Computed values

Crystal, System, Functional, Remark, "N 1s XPS peak shift in binding energy, referenced to the N site bonded to 2 C and Sn in the gas-phase TDMASn precursor [eV]"
(101) face of alpha-cristobalite SiO2 carrying 4.9 hydroxyls per square nanometre as single silanols, "N atom (in C6H17N3Sn; bonded to 2 C and Sn; accepting an H bond from O; one of 3 alike) of the adsorbed product of the step O-Sn(NMe2)3* + H → O-Sn(NMe2)2(NMeCH2)* + H2 (earlier: Sn(NMe2)4 binds at O-H and loses NMe2 as HNMe2), surface coverage 0.61 nm⁻²", PBEsol ΔSCF on r2SCAN+rVV10 geometries, "not checked against measurements; the product may have lower forms; less sure, as electrons probably drifted into a level that the hole pulls down", 0.92